| formula | space group | method | remark | result |
|---|---|---|---|---|
| RbCu3SSe | P3m1 | r2SCAN+SOC | - | hole effective mass (harmonic mean over directions) 0.626 m_e |
| LiCaBO<sub>3</sub> | P-1, No. 2 | PBEsol | doubtful | hole effective mass (harmonic mean over directions) 3.393 m_e |
| Al<sub>3</sub>GaTiO<sub>8</sub> | Cm, No. 8 | LDA | doubtful | hole effective mass (harmonic mean over directions) 3.599 m_e |
| RbCsAgAu3P2 | Cm | r2SCAN | - | hole effective mass (harmonic mean over directions) 0.373 m_e; highest zone-center phonon frequency of the computed cell 437.8 cm-1; alloy formation enthalpy from the I-4m2 parent compounds RbCsAu<sub>4</sub>P<sub>2</sub> and RbCsAg<sub>4</sub>P<sub>2</sub> -4.176 meV per atom |
| CsRbKP | F-43m | TASK | - | hole effective mass (harmonic mean over directions) 1.291 m_e |
| Sr2PbS4 | P21/m | TM | - | hole effective mass (harmonic mean over directions) 0.494 m_e |
| BaGeS<sub>2</sub> | Pm, No. 6 | r2SCAN | - | hole effective mass (harmonic mean over directions) 1.260 m_e |
| CsRbSeF<sub>6</sub> | P3m1, No. 156 | r2SCAN | doubtful | hole effective mass (harmonic mean over directions) 4.410 m_e |
| La2YLuO6 | P21/c | r2SCAN+D3(BJ)-ATM | - | hole effective mass (harmonic mean over directions) 1.155 m_e |
| KScS<sub>2</sub> | P-3m1, No. 164 | LDA | - | hole effective mass (harmonic mean over directions) 0.445 m_e; Voigt–Reuss–Hill shear modulus 34.70 GPa; VRH Young's modulus 87.10 GPa; elastic modulus C<sub>11</sub> 109.2 GPa; elastic modulus C<sub>12</sub> 37.50 GPa |
| Y<sub>2</sub>ScInN<sub>4</sub> | I4/mmm, No. 139 | LDA | - | hole effective mass (harmonic mean over directions) 0.273 m_e |
| CaCdZn<sub>2</sub>Te<sub>4</sub> | R3m, No. 160 | PBEsol | - | hole effective mass (harmonic mean over directions) 0.372 m_e |
| NaSbTe2 | R3m | PBEsol | - | hole effective mass (harmonic mean over directions) 0.496 m_e; Voigt–Reuss–Hill shear modulus 14.01 GPa; VRH Young's modulus 36.59 GPa; elastic modulus C<sub>11</sub> 56.55 GPa; elastic modulus C<sub>12</sub> 21.12 GPa |
| Sb<sub>2</sub>SeS<sub>3</sub> | Cm, No. 8 | MS1 | doubtful | hole effective mass (harmonic mean over directions) 0.471 m_e |
| Rb<sub>2</sub>TlI<sub>3</sub> | Immm, No. 71 | PBEsol | doubtful | hole effective mass (harmonic mean over directions) 0.978 m_e |
| SrZn2F6 | P-31m | optB88-vdW | doubtful | hole effective mass (harmonic mean over directions) 4.931 m_e |
| AgGaSiSe<sub>4</sub> | I-4, No. 82 | r2SCAN | doubtful | hole effective mass (harmonic mean over directions) 1.377 m_e |
| CaInAsO | P63mc | r2SCAN+D3(BJ)-ATM | - | hole effective mass (harmonic mean over directions) 0.250 m_e |
| Sn<sub>4</sub>GeTe<sub>5</sub> | I4, No. 79 | r2SCAN+rVV10 | - | hole effective mass (harmonic mean over directions) 0.124 m_e |
| YLuNb<sub>2</sub>O<sub>8</sub> | I-4, No. 82 | WC | - | hole effective mass (harmonic mean over directions) 1.853 m_e |
| MgGa2SnO6 | R3 | AM05 | - | hole effective mass (harmonic mean over directions) 1.655 m_e |
| MgZn<sub>4</sub>SeS<sub>2</sub>Te<sub>2</sub> | Cm, No. 8 | r2SCAN | doubtful | hole effective mass (harmonic mean over directions) 0.341 m_e |
| Ca<sub>3</sub>BPO<sub>3</sub> | P6<sub>3</sub>/mmc, No. 194 | LDA | doubtful | hole effective mass (harmonic mean over directions) 1.363 m_e |
| Li<sub>2</sub>CaOTe | P4/mmm, No. 123 | LDA (VWN) | - | hole effective mass (harmonic mean over directions) 0.581 m_e |
| BaSiTe<sub>3</sub> | P-1, No. 2 | r2SCAN+D4 | doubtful | hole effective mass (harmonic mean over directions) 0.471 m_e |
| Ag<sub>2</sub>GaAlO<sub>4</sub> | I-4, No. 82 | MVS | doubtful | hole effective mass (harmonic mean over directions) 2.728 m_e |
| Na<sub>2</sub>CuPS<sub>4</sub> | I-42m, No. 121 | TASK | - | hole effective mass (harmonic mean over directions) 2.852 m_e |
| KLiHgSe2 | I-4m2 | MVS | - | hole effective mass (harmonic mean over directions) 0.500 m_e |
| NaInSTe | Cc, No. 9 | PBEsol | doubtful | hole effective mass (harmonic mean over directions) 0.509 m_e |
| InAl<sub>2</sub>AsP<sub>2</sub> | P3m1, No. 156 | LDA | - | hole effective mass (harmonic mean over directions) 0.248 m_e; Voigt–Reuss–Hill shear modulus 40.78 GPa; VRH Young's modulus 104.1 GPa; elastic modulus C<sub>11</sub> 139.5 GPa; elastic modulus C<sub>12</sub> 50.34 GPa |
| LiZrRuAs | F-43m, No. 216 | LDA (VWN) | - | hole effective mass (harmonic mean over directions) 0.643 m_e |
| TlNO3 | R3m | PBEsol | doubtful | hole effective mass (harmonic mean over directions) 3.279 m_e |